Simulation summary

At the r2SCAN meta-GGA level, Ru2NiZrB (space group P4/mmm) shows a Fermi-level DOS projected onto Zr 4d orbitals (per eV per Zr atom) of 0.057, a Fermi-level DOS projected onto Ni 3d orbitals (per eV per Ni atom) of 0.27, a Fermi-level DOS projected onto Ru 4d orbitals (per eV per Ru atom) of 0.40 and a Fermi-level DOS projected onto B 2p orbitals (per eV per B atom) of 0.033. At the r2SCAN+rVV10 level, ScLaC (space group Pmmn) shows an unscreened Drude plasma energy of 2.01 eV, an unscreened plasma energy (minimum over polarisation directions) of 1.32 eV, a lowest volume plasmon energy Ep of 7.17 eV, a solar-weighted absorptance of an optically thick sample of 57 %, a visible light transmittance of a 10 nm film of 35 % and a hyperbolic spectral bandwidth Δ(ħω) of 0.00 eV.